HSE gives Cl on O's site in amorphous InGaZnO4 of low density (5.53 g/cm³) (remark: a learned potential made the glass; not checked against measurements; the sites that gave a value needn't be typical; some of the neutral vacancies are shallow in r2SCAN, and may ionise in a larger cell) a standard deviation over sites of the Fermi level, counted upwards from the conduction band minimum, at which the ion takes two electrons and parts into a neutral O vacancy and a distant ion (charge +1) of 0.16 eV.